First-principles data

Calculations on cubic LiCr2Te4 (space group No. 227) with r2SCAN yield a net magnetic moment μ of 0.78 Bohr magnetons per atom.
With HSE06, we obtain for rhombohedral LiCu3Ge2O6 (space group No. 167) a theoretical direct gap E_g^dir of 2.51 eV.
Calculations on tetragonal Co5Ga8 (space group No. 123) (wavelength: 555, thickness: 10) with r2SCAN, from the optical spectrum yield a free-carrier plasma energy of 2.23 eV.
Calculations on tetragonal Cs2SnBrCl5 (space group No. 107) with G0W0 with spin-orbit coupling yield a theoretical VBM–CBM gap of 4.97 eV.
With r2SCAN, we obtain for Ta2Fe4InGa (space group P4/mmm) a volume of 14.2 A^3/atom.
Calculations on orthorhombic Mg2GeSe4 (space group No. 62) with r2SCAN yield a ΔE_f of -0.99 eV per atom.
Calculations on BaCrTeO6 (space group C2) with r2SCAN yield a shear modulus μ of 38 GPa and an E of 101 GPa.
With r2SCAN, we obtain for tetragonal ordered PtSe0.5S0.5 (space group No. 115) a D_calc of 10.34 g cm⁻³, an energy above the convex hull of competing phases of 23 meV/atom and an E_coh per atom of 4.66 eV per atom.
With r2SCAN+rVV10, we obtain for monoclinic Cd(IO3)2 (space group No. 14) a net magnetic moment μ of 0.00 Bohr magnetons per atom.
With r2SCAN, we obtain for C1b MgAgAs a shear modulus μ of 11 GPa and an E of 31 GPa.
Calculations on cubic Sn6SiO8 (space group No. 216) with Meep, on r2SCAN with the gap of HSE06 yield a WGP extinction ratio at 248 nm of 38.4 dB and a transmission of the wire grid at 248 nm of 44 %.
With r2SCAN, we obtain for the (2 1 1) face of B27 HfB a work function Φ of 3.58 eV.
Calculations on rhombohedral ScIr(BO3)2 (space group No. 148) with r2SCAN yield a D_calc of 6.11 g cm⁻³, an energy above the convex hull of competing phases of 74 meV/atom and an E_coh per atom of 6.48 eV per atom.
Calculations on monoclinic Sc2GaSi (space group No. 11) with r2SCAN yield a shear modulus μ of 67 GPa and an E of 163 GPa.
Calculations on Cu4Zn5CoS10 (space group R3m) with r2SCAN yield a largest local moment of 2.28 μB, a saturation magnetization of 0.00 T, a magnitude of the spin polarization at the Fermi level of 0.00 % and a FM stabilisation energy against the most favourable competing order of -110 meV per magnetic atom.
Calculations on Bi2O2Te (space group I4/mmm) with Meep, on r2SCAN with the gap of HSE06 yield a WGP extinction ratio at 365 nm of 45.8 dB.
Calculations on NaW3Te3 (space group C2/m) with r2SCAN+rVV10 yield a plasma frequency along the b axis of 2.93 eV, a c-axis plasma frequency of 0.43 eV, a maximum plasma frequency of 2.93 eV and a maximum-to-median ratio of the three principal plasma frequencies of 6.2.
With r2SCAN+rVV10, we obtain for the (1 0 0) face of cubic ZnCo2Se4 (space group No. 227) (spin-unpolarized) (remark: may be polar) an E_surf of 0.93 J m⁻².
Calculations on orthorhombic ordered Mg0.5Zn0.5As (space group No. 29) (start: r²SCAN, carriers: holes) with G₀W₀@r2SCAN, with spin-orbit coupling where it matters, at 300 K yield a hole DOS effective mass (G0W0) of 0.38 mₑ.
With r2SCAN, we obtain for trigonal Ta4Be2C5 (space group No. 164) a line resistivity at 8 nm linewidth and 300 K (square cross-section, r2SCAN) of 35.6 uOhm cm.
Calculations on Cu3SiSe3 (space group R-3) with r2SCANh yield a theoretical VBM–CBM gap of 2.04 eV.
With r2SCAN, we obtain for the (11-20) face of trigonal CrTiNbO6 (space group No. 143) an E_surf of 1.25 J m⁻².
With r2SCAN+rVV10, we obtain for Mg19BeSe20 (space group P3m1) a net magnetic moment μ of 0.00 Bohr magnetons per atom.
With r2SCAN, we obtain for hexagonal ErPdHg (space group No. 189) a shear modulus μ of 23 GPa and an E of 65 GPa.
Calculations on the (1 0 0) face of perovskite CaFeO3 (space group No. 62) with r2SCAN yield a work function Φ of 5.81 eV.
With r2SCAN, we obtain for the (1 0 1) face of tetragonal Ta2NbB2 (space group No. 127) an E_surf of 3.53 J m⁻².
Calculations on the (10-10) surface of Ag3Au2Sb (space group P-62m) with r2SCAN+rVV10 yield an E_surf of 0.88 J m⁻².
Calculations on tetragonal Be2SnGeP4 (space group No. 115) with HSE06 yield a theoretical direct gap E_g^dir of 1.71 eV.
Calculations on IrAl4 (space group C2/m) with r2SCAN yield a charge-current spin polarization P_j (majority spin positive) of 0.00 %, a min. plasma freq. over all directions of 3.17 eV, a plasma frequency maximized over polarization directions of 4.69 eV, a bulk resistivity times mean free path, ρ_0λ of 21.5 10⁻¹⁶ Ω m², a resistivity times electron mean free path along the axis where the product is smallest of 15.5 10⁻¹⁶ Ω m² and a product of bulk resistivity and mean free path along the least favourable axis of 28.0 10⁻¹⁶ Ω m².
With r2SCAN, we obtain for monoclinic Sr2La2Ge2O9 (space group No. 14) a volume of 16.5 A^3/atom.
Calculations on the (20-1) surface of ZnGeAsP (space group Cc) with r2SCAN yield an E_surf of 0.80 J m⁻².
Calculations on trigonal ZrMoTe2S2 (space group No. 164) (temperature: 300, bands: hse06) with Boltzmann transport with scattering in proportion to the density of states (r2SCAN's bands fitted to HSE06's, with spin-orbit coupling) yield a thermoelectric power of the undoped compound at room temperature, with relaxation time inversely proportional to the density of states of -51 μV/K.